Crystal & Space group & Case & Theory & Remark & Lattice thermal conductivity along the a axis within a single 100 nm grain [W/m-K] & Single-grain lattice thermal conductivity κl (b axis, 100 nm grain) [W/m-K] & Lattice thermal conductivity along the c axis within a single 100 nm grain [W/m-K] \\
\hline
ThAgPO & P4/nmm, no. 129 & calculated at 600 K & r2SCAN meta-GGA & These force constants put the top of the spectrum at 499 cm⁻¹, where frozen waves give 563, so the fit is doubtful & 3.1 & 3.1 & 0.77 \\
LiYbP4O12 & C2/c & at 300 K & r2SCAN meta-GGA & - & 1.7 & 1.8 & 1.5 \\